{"compound": "wurtzite GaN", "space_group": "P63mc", "system": "interstitial B", "method": "r2SCAN", "remark": "with the framework broken", "interstitial boron binding energy [eV]": -5.63}